Calculated properties

harmonic transition-state theory on optB88-vdW//rev-vdW-DF2 run on reaction Ru(cymene)(chd)* → Ru(cymene)* + chd* on Ru(10-15) precovered with 5.9 CO per nm², 1.69 nm² cell, chd: 1,3-cyclohexadiene, cymene: p-cymene (remark: the same calculation in rev-vdW-DF2 missed its lab check on clean surfaces' barriers; any barrier to entering the layer is left out; may be too fast, as any rise to the separated fragments isn't counted) finished: log10 γ (reaction probability per gas-phase collision with the surface, no blocking by the layer, 300 °C) = 0.0
PBEsol on HSE06 geometries run on o-HfO₂ (Pca2₁), Ti_Hf defect, +1 charge state, S = 1/2, symmetry close to C1 (remark: a lower, rearranged state exists; the electron may be partly the host's own) finished: total spin population on the Hf atoms = -0.02 electrons, total spin population on the O atoms = 1.04 electrons, total spin population on the Ti atoms = -0.02 electrons
LAK on r²SCAN geometries run on 4H-SiC (space group P6₃mc) in which Be replaces 6.25% of the C atoms (3.0×10²¹ cm⁻³), r2SCAN cell dimensions of the dopant-free crystal, periodic neutral dopants, k site 4-fold coordinated by Si, local point group 3m, spin-orbit effects excluded (remark: not checked against measurements; another form is close in energy, and other methods may prefer it; one dopant per cell can't show mixed charge states) finished: host-band free-carrier count per dopant = 0.00
r²SCAN+rVV10 run on an O dangling bond (backed by one Si) near the interface of amorphous SiO2 on monolayer MoS2, 0.8 Å into the amorphous SiO2 from interface 2 (remark: one site in one model; a metastable level in HSE06; includes a wider rearrangement of the stack; the same calculation in HSE06 missed its lab check) finished: thermodynamic charge transition level ε(+1/0) relative to the valence band maximum of monolayer MoS₂ = 0.56 eV, thermodynamic charge transition level ε(0/-1) relative to the valence band maximum of monolayer MoS₂ = 0.47 eV
HSE06 run on an N vacancy with added F near the interface of Si3N4 on the polar faces of Al0.25Ga0.75N, 1.2 Å into the amorphous Si3N4 from interface 1, the metal face, (0001), of Al0.25Ga0.75N against Si3N4 (remark: one site in one model; a metastable level; this method missed its lab check) finished: defect transition level (+2/+1) above E_V of Al₀.₂₅Ga₀.₇₅N = 2.82 eV, defect transition level (+1/0) above E_V of Al₀.₂₅Ga₀.₇₅N = 2.15 eV
transition-state theory with Eckart tunneling on PBE0-D3(BJ)//ωB97X-D3(BJ) run on gas-phase ligand exchange MoHCp(CO)3 + AlCl3 → MoHCl(CO)3 + AlCpCl2 (remark: not checked against measurements; in ωB97M-V at 300 °C it's limited by the products' separation, so only an upper bound) finished: decadic logarithm of the reaction rate constant in cm³ per molecule per second at 100 °C in the high-pressure limit = -32.0, decadic logarithm of the reaction rate constant in cm³ per molecule per second at 200 °C in the high-pressure limit = -26.8, decadic logarithm of the reaction rate constant in cm³ per molecule per second at 300 °C in the high-pressure limit = -23.4, decadic logarithm of the reaction rate constant in cm³ per molecule per second at 400 °C in the high-pressure limit = -21.1
RPBE on rescaled r²SCAN geometries run on OsSi (Pm3̄m), freestanding 0.76-nm-thick (111)-oriented thin film, 9-layer slab, Si-terminated on both sides finished: N(E_F) = 0.480 states/(eV atom)
HSE06 run on wurtzite GaN, Hg_Ga defect, charge +1, spin 1, about Cs symmetry, nucleus: N with 3 Ga at 1.91 to 1.95 Å and 1 Hg at 2.12 Å, 3.57 Å from the atom with the most spin, mean of 2 alike finished: ¹⁴N principal hyperfine coupling constant (smallest in magnitude) = -0.66 MHz, ¹⁴N principal hyperfine coupling constant (middle by magnitude) = -2.68 MHz, principal ¹⁴N hyperfine coupling constant of largest magnitude = 8.95 MHz, core-polarization contribution to the ¹⁴N isotropic hyperfine coupling constant = -4.38 MHz
HISS run on beta-Ga₂O₃ (C2/m), Hᵢ–Ca_Ga pair, 6-fold O-coordinated Ga site, mean distance 2.00 Å, total magnetic moment 1 μB for q = +1 and 0 μB for q = 0 (remark: such values missed their lab check) finished: E(q = +1, R_eq of q = 0) − E(q = +1, R_eq of q = +1) = 1.33 eV, electron–phonon coupling strength (Huang–Rhys factor) in charge state +1, from the geometry of charge state 0 = 38, ħΩ (charge +1, +1/0 configuration coordinate) = 30 meV, E(q = 0, R_eq of q = +1) − E(q = 0, R_eq of q = 0) = 1.52 eV, electron–phonon coupling strength (Huang–Rhys factor) in charge state 0, from the geometry of charge state +1 = 38, ħΩ (charge 0, +1/0 configuration coordinate) = 36 meV
r²SCAN molecular dynamics run on reconstructed OH-terminated amorphous InGaZnO₄ surface with 0.9 HF/nm² added, recoil ejection of GaF from the surface, COM kick to GaF along the outward normal, 4 Ga-O bonds to slab, group's Ga at depth 1.70 Å from topmost atom, A_cell = 1.16 nm², T = 0 K (remark: not checked against measurements; a learned potential made the glass; the threshold for a recoil of one of its atoms alone could be quite different) finished: E_th for ejection of Ga as GaFO(OH) = 13.6 eV
r²SCAN+rVV10//rev-vdW-DF2 run on (CH₃)₃CNH₂* dissociation to (CH₃)₃CNH* and H* on the PhEt-covered Mo(110) surface (1.7 PhEt/nm²), 1.75 nm² cell, PhEt: ethylbenzene (remark: the same calculation in rev-vdW-DF2 missed its lab check on clean surfaces' barriers; the barrier may be too high, as the path starts above the reactants' lowest state; the layer rearranges into a higher form than its reference, and a lower one may exist; the search may have missed a lower arrangement of the layer; the clean surface's cell may differ in width) finished: coverage-induced shift of the transition-state energy from its clean-surface value, both relative to the gas phase = 0.53 eV
HSE06-D3(BJ)//r²SCAN+rVV10 run on bare (110)-oriented GaSb substrate, etch step *SbH2 + *SbH → *Sb + SbH3(g) (SbH3 forming from SbH2 and a neighbouring SbH; once the site has reacted with 3 HCl), simulation box with 1.58 nm² in-plane area (remark: its k-points omit Γ, so the gap may be too wide; the initial surface may have a lower form) finished: calculated electronic band gap of the thin slab prior to the step, with surface states included = 1.66 eV, E_HOMO (slab, before reaction, vs. vacuum) = -5.78 eV, vacuum-aligned LUMO level of the starting slab = -4.12 eV
LC-ωPBE-D3(BJ)/SMD//B3LYP-D4 run on H₃PO₄-mediated Ge–O bond cleavage in Ge(GeH₃)₂(OH)–OGeH₃ in water, a cluster model of germanium's native oxide, 1 M etchant, 3 more waters treated explicitly, associative channel (remark: this method missed its lab check) finished: Gibbs free energy of the product complex relative to the separated reactants at 25 °C = -4.0 kJ/mol
r²SCAN + T-matrix run on β-Si3N4 (P63/m), Ga on Si's site, charge -1 (remark: not checked against measurements; the defect's scattering is probably a little low; a charged defect's resonance can depend on the cell's size; this method makes the pure crystal's conductivity far too high) finished: lowest phonon resonance frequency (sharp or broad resonance) in the scattering phase shifts = 5.2 THz
HSE06 ΔSCF on r²SCAN+rVV10 geometries run on hydroxyl-terminated α-Al₂O₃(0001) at a bridging OH coverage of 15.3 nm⁻², surface O atom (bonded to H and Al, and to Al of the adsorbate; donating an H bond to O; 0.2 Å above the adsorbate-free surface's top heavy atom) beside the adsorbed product of the step O-AlMe2* + O → O-AlMe(CH2)* + OH (earlier: AlMe3 monomer binds at O-H and loses Me as CH4), adsorption density 0.73 nm⁻² (remark: its lab check passed, but had no case like this; the product may have lower forms) finished: O 1s core-level binding energy (CLBE, from the surface's pre-adsorption vacuum level, aligned to one measured peak) = 536.11 eV, E_B(O 1s) − E_B(substrate O 1s) = 1.96 eV
r²SCAN run on TiSi2 (Cmcm), C49 structure, axes a < c < b, in tension along [010], other stresses relaxed finished: bond distance r_Ti–Si (bond with the largest elongation, ε_tensile = 25%) = 3.349 Å, bond distance r_Ti–Si (bond with the largest elongation, ε_tensile = 26.2%) = 3.399 Å, bond distance r_Ti–Si (bond with the largest elongation, ε_tensile = 27.5%) = 3.452 Å
LAK on r²SCAN geometries run on amorphous phase of In-Ga-Zn-O with 2:3:1 cation stoichiometry, O atom (bonded to 2 In, 1 Ga and 1 Zn; 3.91 Å from the defect) at an O vacancy (charge +2; the missing O was bonded to 1 In and 2 Ga; nearest metals Ga at 1.9 Å, In at 2.0 Å, Ga at 2.2 Å, In at 2.9 Å and Ga at 3.6 Å) (remark: such values missed their lab check; a learned potential made the glass; includes a lasting rearrangement of the glass) finished: ¹⁷O NMR quadrupolar coupling parameter C_Q = 3.01 MHz
TASK on r²SCAN geometries run on heavily doped Si (Fd-3m) with Be substituting for 0.781% of the host atoms (3.9×10²⁰ cm⁻³), neutral dopants in a periodic supercell, undoped r2SCAN lattice parameters, without SOC (remark: the same calculation in HSE06 missed its lab check) finished: calculated change in the gap between the host-like VBM and CBM on doping = -0.107 eV
PBEsol run on single Ag adatom at a square-microfacet (A-type) step on the Pt(111) surface (remark: the same calculation in r2SCAN+rVV10 missed its lab check on barriers) finished: energy barrier for adatom hops across the upper terrace = 0.129 eV, step-edge diffusion barrier (hopping along the step's foot) = 0.412 eV, downhill hopping barrier across the step, from the upper edge = 0.232 eV, excess energy of the hop-down transition state over the terrace-hop transition state = 0.035 eV
rev-vdW-DF2 run on CH2C(CH)NH2 adsorbed on Al/Cu-terminated θ-CuAl2(101) (remark: this method missed its lab check; the surface itself rearranges) finished: ΔE_form with CH₄, NH₃ and H₂ gases as the energy reference = 3.14 eV
RPBE ΔSCF on r²SCAN+rVV10 geometries run on Ta(110) (clean surface), N atom (in C2H5N; bonded to 2 C, and to 3 Ta of the surface) of reacted SiMe2(NMe2)2 (split into C4H12NSi (on Ta), C2H5N (on Ta) and H (on Ta)), adsorption density 0.81 nm⁻² (remark: not checked against measurements; other products may be lower) finished: work-function-corrected N 1s BE shift (adsorbate-free surface Φ added) relative to N bonded to 2 C and Si in gas-phase Me2Si(NMe2)2 = -0.31 eV
r²SCAN+rVV10 run on initially clean InP(110) after adsorption of 10.9 H atoms per nm², removal of one surface atom as InH(g), periodic surface cell, 1.47 nm² in area (remark: not checked against measurements; a rebuilt layer, which a real surface needn't reach; an upper bound) finished: lowest removal energy found among the sites, with any ligands supplied by the surface = 3.17 eV
harmonic transition-state theory on r²SCAN+rVV10//rev-vdW-DF2 run on WSi₂(112) surface reaction HCN* → CH* + N* (tetragonal structure, Si-terminated slab, 14.5 at./nm² of preadsorbed Si), slab area 1.24 × 10⁻¹⁴ cm² per cell (remark: the same calculation in rev-vdW-DF2 missed its lab check on clean surfaces' barriers; the surface itself rearranges; the search may have missed a lower arrangement of the layer) finished: log10(k_rev/s⁻¹) at 300 °C, per site at unit coverages = -7.3, common logarithm of the reaction probability per molecule striking the surface from the gas at 300 °C = 0.0
LAK on r²SCAN geometries run on In-Zn-O in the amorphous phase (In:Zn at. ratio 1:5), O atom (bonded to 1 In and 3 Zn; 2.61 Å from the defect) at interstitial H (charge +1; as a hydroxyl; nearest metals Zn at 2.4 Å, Zn at 2.4 Å, Zn at 2.5 Å, Zn at 2.8 Å and Zn at 2.8 Å) (remark: such values missed their lab check; a learned potential made the glass) finished: ¹⁷O NMR quadrupolar coupling parameter C_Q = -2.37 MHz
binary-encounter-Bethe (BEB) theory on G0W0 levels//ωB97X-D3(BJ) run on gaseous AsMe2(NEtMe), name: (ethylmethylamino)dimethylarsine (remark: not checked against measurements) finished: σ_ion (total, electron impact, 10 eV) = 0.560 Å², σ_ion (total, electron impact, 12 eV) = 1.45 Å², σ_ion (total, electron impact, 15 eV) = 3.70 Å², σ_ion (total, electron impact, 20 eV) = 8.83 Å², σ_ion (total, electron impact, 30 eV) = 16.0 Å², σ_ion (total, electron impact, 50 eV) = 21.5 Å²
RPBE//rev-vdW-DF2 run on adsorbed atomic H on Al-terminated RuAl(100) precovered with CO at 11.2 × 10¹⁴ cm⁻², slab area 1.07 × 10⁻¹⁴ cm² per cell (remark: the same calculation in rev-vdW-DF2 missed its lab check on clean surfaces; an adsorbed state may be short-lived) finished: formation energy relative to H₂(g) = 0.00 eV, ΔE_ads relative to the clean surface (positive = weaker adsorption) = 0.16 eV
harmonic transition-state theory on optB88-vdW//rev-vdW-DF2 run on surface reaction CHCHC_ads → C₂H₂_ads + C_ads at the Al-terminated (100) surface of NiAl (remark: the same calculation in rev-vdW-DF2 missed its lab check on barriers) finished: log10 of the rate constant of the forward reaction in s⁻¹ at 200 °C = 3.0, log10 of the rate constant of the forward reaction in s⁻¹ at 300 °C = 4.7, log10 of the rate constant of the forward reaction in s⁻¹ at 400 °C = 5.9, log10(k_rev/s⁻¹) at 300 °C, per site at unit coverages = -3.5
DD-RSH-CAM run on ordered Hf₀.₅Zr₀.₅O₂ (P1̄), Rh_Zr defect, alloy with ordered site occupancies finished: emission bandwidth at 300 K for electron capture by a center of charge 0 = 0.65 eV
rev-vdW-DF2 run on TaF₅ on the TiN(111) surface passivated by a complete layer of NH where the next N layer would be, undissociated, 1.08 molecules/nm² (remark: not checked against measurements; an idealized termination; counts from the monomer, though the vapour can be largely dimers) finished: adsorption energy (negative if bound) = -1.09 eV
HSE06-D3//r²SCAN+rVV10 run on HBr on the bare (110) surface of rutile GeO₂, coverage 0.93 per nm², reacted: split into Br (on Ge) and H (on O), 1 Br-H bond opened (remark: not checked against measurements; depends on the slab's thickness) finished: energy change on reactive adsorption of the gas-phase molecule (negative if exothermic) = -1.99 eV
PBE0-D3(BJ) on r²SCAN+rVV10 geometries run on GeSe₂ in non-crystalline form, reaction Ge-Se + H2S → Ge-SH + H-Se of one molecule with one Ge-Se bond, arithmetic mean across 3 typical bonds (remark: barely checked against measurements; a learned potential made the glass; probably about 0.2 eV too low, to judge by coupled cluster on molecules; at some sites it includes a lasting rearrangement of the glass) finished: reaction barrier measured from the free molecule and the empty glass = 1.14 eV
RPBE on r²SCAN geometries run on substitutional Bi on the Pd site in amorphous Pd₈₀Si₂₀, mean of the per-site values (remark: not checked against measurements; a learned potential made the glass; some hops differ from the host atom's; sites were chosen for an easy hop of the host's atom) finished: E_b(solute–V_Pd), neighbouring pair, positive for attraction = 0.40 eV